According to DFT (r2SCAN), Sr₂Au₇Ga (P4̄m2) has an absorption of a small sphere in water (400 to 700 nm) of 30 μm²/μm³ and an absorption of a small sphere in water (700 to 1350 nm) of 5.0 μm²/μm³.
According to DFT (r2SCAN), Ba₂Zn₃ (Immm) has a states at the Fermi level per eV per atom of its element (Ba 5d) of 0.85 and a states at the Fermi level per eV per atom of its element (Zn 3d) of 0.006.
At the DFT (r2SCAN) level, La₈NiAg₂ (C2/m) shows a nearest neighbours (La–Ni) of 2.97 Å and a nearest neighbours (La–Ag) of 3.07 Å.
At the DFT (r2SCAN) level, SrH₄P₂O₆ (P1̄) shows a r2SCAN gap without the coupling of 7.30 eV.